First-principles data

* ordered Hg0.25Cd0.75Se (space group P-43m, #215): an optimally tuned hybrid with spin-orbit coupling calculated band gap 1.24 eV